DFT results

With r²SCAN, we obtain for InB4O7 in Pmn21 a F_vib(50 K) of 118 meV atom⁻¹, a F_vib(100 K) of 117 meV atom⁻¹, a F_vib(200 K) of 113 meV atom⁻¹, a F_vib(298 K) of 104 meV atom⁻¹, a F_vib(600 K) of 52 meV atom⁻¹ and a F_vib(1000 K) of -65 meV atom⁻¹.
Calculations on CaSnRuO6 in P-31c with r²SCAN yield a F_vib(50 K) of 65 meV atom⁻¹, a F_vib(100 K) of 63 meV atom⁻¹, a F_vib(200 K) of 53 meV atom⁻¹, a F_vib(298 K) of 37 meV atom⁻¹, a F_vib(600 K) of -52 meV atom⁻¹ and a F_vib(1000 K) of -224 meV atom⁻¹.
With r2SCAN+rVV10, we obtain for Ca3GeSe4 in Pmm2 a F_vib(50 K) of 26 meV atom⁻¹, a F_vib(100 K) of 21 meV atom⁻¹, a F_vib(200 K) of 0.0 meV atom⁻¹, a F_vib(298 K) of -34 meV atom⁻¹, a F_vib(600 K) of -179 meV atom⁻¹ and a F_vib(1000 K) of -431 meV atom⁻¹.
Calculations on SrCdOS in P63mc with r²SCAN yield a F_vib(50 K) of 37 meV atom⁻¹, a F_vib(100 K) of 33 meV atom⁻¹, a F_vib(200 K) of 15 meV atom⁻¹, a F_vib(298 K) of -14 meV atom⁻¹, a F_vib(600 K) of -142 meV atom⁻¹ and a F_vib(1000 K) of -372 meV atom⁻¹.